Simulation summary

the aqueous cleavage of the Si-H bond of Si(SiH3)(NH2)(OH)-H (a cluster model of silicon with nitrogen) by HF2⁻ (3 further explicit waters, etchant at 1 mol/L, associative path) was studied in DLPNO-CCSD(T)/CBS//B3LYP-D4 plus ωB97M-V/SMD solvation (remark: this method missed its lab check), where its Gibbs energy change ΔG for forming the prereaction complex from the separated reactants at 25 °C equals 31.4 kJ mol⁻¹, its ΔG of TS1 for Si-F bond formation at 25 °C with respect to the separate reactants equals 41.3 kJ mol⁻¹, its G(first intermediate, adduct) − G(separated reactants) at 25 °C equals -22.7 kJ mol⁻¹, its ΔG‡ of TS2 (Si–O bond making with H transfer, 25 °C) measured from the separated reactants equals 57.6 kJ mol⁻¹, its ΔG(separated reactants → adduct Int2) at 25 °C equals 17.6 kJ mol⁻¹ and its Gibbs energy of the third transition state relative to the separated reactants (Si-H breaks and H transfer, 25 °C) equals 50.7 kJ/mol.

Within r2SCAN-D4/SMD//B3LYP-D4, aqueous-phase scission of the silicon–germanium bond in Si(GeH3)3-GeH3 (a molecular model for SiGe) by the OH⁻ ion (extra explicit waters: 3, etchant: 1 M, mechanism: associative) (remark: this method missed its lab check) is found to have a Gibbs energy change ΔG for forming the prereaction complex from the separated reactants at 25 °C of 28.7 kJ mol⁻¹, a ΔG of TS1 for Si-O bond formation at 25 °C with respect to the separate reactants of 56.8 kJ mol⁻¹, a G(first intermediate, adduct) − G(separated reactants) at 25 °C of 39.6 kJ mol⁻¹, a free energy of intermediate 2, with the bond cleaved and a new group on the centre, relative to the isolated reactants at 25 °C of 35.7 kJ mol⁻¹, a G_rel of the 3rd TS (H transfer, T = 25 °C, zero at separated reactants) of 30.5 kJ mol⁻¹ and a free energy of the product complex with respect to the isolated reactants at 25 °C of -41.3 kJ mol⁻¹.

Within ωB97M-V/SMD//B3LYP-D4, aqueous-phase Si–O bond scission via O-attack of NH2OH on the SiO2 model cluster Si(OSiH3)3-OH (extra explicit waters: 3, etchant: 1 M, mechanism: associative) (remark: this method missed its lab check) is found to have a Gibbs energy change ΔG for forming the prereaction complex from the separated reactants at 25 °C of 28.0 kJ mol⁻¹, a ΔG of TS1 for Si-O bond formation at 25 °C with respect to the separate reactants of 49.9 kJ mol⁻¹, a G(first intermediate, adduct) − G(separated reactants) at 25 °C of 31.4 kJ mol⁻¹, a ΔG(separated reactants → adduct Int2) at 25 °C of 72.5 kJ mol⁻¹, a free energy at 25 °C of the third activated complex (cleavage of the Si-O bond) with the separated reactants taken as zero of 76.9 kJ mol⁻¹ and a free energy of the product complex with respect to the isolated reactants at 25 °C of 38.7 kJ mol⁻¹.

Within LC-ωPBE-D3(BJ)/SMD//B3LYP-D4, the aqueous cleavage of the Si-H bond of Si(SiH3)(NH2)(OH)-H (a cluster model of silicon with nitrogen) by OH⁻ (3 further explicit waters, etchant at 1 mol/L, associative path) (remark: this method missed its lab check) is found to have a Gibbs energy change ΔG for forming the prereaction complex from the separated reactants at 25 °C of 0.0 kJ mol⁻¹, a relative Gibbs energy of TS1 (Si-O bond forming and H transfer, 25 °C, separated reactants taken as zero) of 46.7 kJ mol⁻¹, a G_rel of the intermediate (adduct, 25 °C, separated reactants as reference) of 24.1 kJ mol⁻¹, a G(TS2) − G(separated reactants) for Si–H cleavage with 2 H transfers at 25 °C of 45.6 kJ mol⁻¹ and a free energy of the product complex with respect to the isolated reactants at 25 °C of -79.7 kJ mol⁻¹.

Within ωB97M-V/SMD//B3LYP-D4, the aqueous cleavage of the Ga-N bond of Ga(OH)2(H2O)-NHGa(OH)2(H2O) (a cluster model of GaN) by oxalic acid (3 extra explicit H2O, [etchant] = 1 M, incoming ligand coordinates to the metal first) (remark: this method missed its lab check; includes the metal's uptake of water; the metal may hold too few waters; forms with a further bridge, which can be much lower, were left out) is found to have a Gibbs energy change ΔG for forming the prereaction complex from the separated reactants at 25 °C of -5.9 kJ mol⁻¹, a relative Gibbs energy of intermediate 1 (bond intact, new group other than H2O on the metal center, 25 °C, separated reactants = 0) of -25.5 kJ mol⁻¹, a relative free energy of TS2 at 25 °C (Ga-O bond formation, separated reactants taken as zero) of -14.9 kJ mol⁻¹, a Gibbs free energy of the second intermediate (bond intact, new non-water ligand on the metal) relative to the separated reactants at 25 °C of -63.2 kJ mol⁻¹ and a free energy of the product complex with respect to the isolated reactants at 25 °C of -91.3 kJ mol⁻¹.

Within r2SCAN-D4/SMD//B3LYP-D4, Si nitride Si-N scission by HF (Si(NHSiH3)F2-NHSiH3 cluster, aqueous phase) (extra explicit waters: 3, etchant: 1 M, mechanism: associative) (remark: this method missed its lab check) is found to have a Gibbs energy change ΔG for forming the prereaction complex from the separated reactants at 25 °C of 24.6 kJ mol⁻¹, a ΔG(separated reactants → TS1) for Si-F formation with 2 H transfers at 25 °C of 33.5 kJ mol⁻¹, a G(first intermediate, adduct) − G(separated reactants) at 25 °C of 9.5 kJ mol⁻¹, a ΔG(separated reactants → adduct Int2) at 25 °C of -17.4 kJ mol⁻¹ and a free energy of the product complex with respect to the isolated reactants at 25 °C of -48.3 kJ mol⁻¹.

Within ωB97M-V/SMD//B3LYP-D4, the cleavage of the Si-Si bond in the Si model cluster Si(OH)3-SiH3 by HO2⁻ in aqueous solution with retention of the anion's O-O bond (extra explicit waters: 3, etchant: 1 M, mechanism: associative) (remark: this method missed its lab check) is found to have a Gibbs energy change ΔG for forming the prereaction complex from the separated reactants at 25 °C of -16.6 kJ mol⁻¹, a ΔG of TS1 for Si-O bond formation at 25 °C with respect to the separate reactants of 15.7 kJ mol⁻¹, a G(first intermediate, adduct) − G(separated reactants) at 25 °C of -1.0 kJ mol⁻¹, a Gibbs free energy of TS2 (Si–Si bond cleavage) relative to the separated reactants at 25 °C of 25.2 kJ mol⁻¹, a free energy of intermediate 2, with the bond cleaved and a new group on the centre, relative to the isolated reactants at 25 °C of -6.6 kJ mol⁻¹ and a G_rel of the 3rd TS (H transfer, T = 25 °C, zero at separated reactants) of -1.6 kJ mol⁻¹.

Within LC-ωPBE-D3(BJ)/SMD//B3LYP-D4, the aqueous Sn(OH)3-OSn(OH)3 + HF reaction (Sn–O cleavage, SnO2 cluster model) (4 extra explicit H2O, [etchant] = 1 M, incoming ligand coordinates to the metal first) (remark: this method missed its lab check; includes the metal's uptake of water; the metal may hold too few waters; forms with a further bridge, which can be much lower, were left out) is found to have a Gibbs energy change ΔG for forming the prereaction complex from the separated reactants at 25 °C of -102.4 kJ mol⁻¹, a relative Gibbs energy of TS1 (Sn-F bond forming and H transfer, 25 °C, separated reactants taken as zero) of -62.6 kJ mol⁻¹, a ΔG(separated reactants → intermediate) at 25 °C, with the bond still intact and a new ligand other than water on the metal of -127.0 kJ mol⁻¹, a Gibbs energy of the Sn–O cleavage transition state (TS2) at 25 °C measured from the reactants at infinite separation of -67.1 kJ mol⁻¹ and a free energy of the product complex with respect to the isolated reactants at 25 °C of -84.3 kJ mol⁻¹.